| Crystal | System | Functional | Remark | Franck–Condon level for +1 → 0 above the valence band top of 4H-SiC [eV] | Ionic relaxation energy in charge state 0 after a vertical transition from charge state +1 [eV] | Configuration-coordinate difference ΔQ between the +1 and 0 charge states [amu^½ Å] |
|---|---|---|---|---|---|---|
| V_O near the SiO2/4H-SiC interface, polar (0001) and (000-1) faces | depth 1.7 Å in a-SiO2 from interface 2 with the C face (000-1) of 4H-SiC, site with 2 Si neighbours | HSE06 | one site in one model; a metastable level; this method missed its lab check; includes rebonding | 3.46 | 2.66 | 11.1 |